[DFT-LDA] BeZnSeTe (#156), (0001)-plane biaxial strain: +1.5%, cell clamped out of plane: energy relative to the unstrained cell = 4.246 meV/atom, mean in-plane stress, positive in tension = 2.308 GPa
[DFT (PBEsol)] InAlO3 (R3m), -0.5% biaxial strain in the (0001) plane: energy relative to the unstrained cell = 0.719 meV/atom, mean in-plane stress, positive in tension = -1.792 GPa